Calculated properties

Calculations on N in an interstitial site at the Σ5 (210)[001] symmetric tilt grain boundary of fcc Cu (one N atom per 0.14 nm² of boundary, pulled along its normal at 0 K with the lateral lattice held, 30-site bicrystal 3.6 Å across at its narrowest with boundaries 12 Å apart) with RPBE (remark: not checked against measurements) yield a last normal stress before it first gives way of 6.6 GPa. With rev-vdW-DF2, we obtain for the reaction Pt(Cp)* + O* → Pt(cyclo[CCHCHCHCH])* + OH* on Pt(111) (remark: this method missed its lab check) an activation barrier from the separately adsorbed reactants of 1.14 eV.